Computed values

FeSnO3F in Amm2, temperature: 300, grain: 20 by r²SCAN+U => relative weight of four-phonon processes in the scattering of heat-conducting phonons at 300 K (r2SCAN+U Boltzmann transport) 8.3 %, phonon mean free path at 50% cumulative lattice thermal conductivity at 300 K (BTE, r2SCAN+U) 24.2 nm
NiMgO₂ in R-3m, #166, temperature: 300 by r²SCAN+U => relative weight of four-phonon processes in the scattering of heat-conducting phonons at 300 K (r2SCAN+U Boltzmann transport) 6.0 %, phonon mean free path at 50% cumulative lattice thermal conductivity at 300 K (BTE, r2SCAN+U) 47.0 nm, gain in phonon thermal conductivity at 300 K with a single isotope per element (r2SCAN with a Hubbard U) 6.1 %